| compound | space group | theory | remark | electronic permittivity | experiment |
|---|---|---|---|---|---|
| tetragonal TiO2 | P4_2/mnm, #136 | r²SCAN | a coarse k-mesh leaves it low | 7.0 | electronic permittivity 7.37 (rutile, weighted mean over directions) |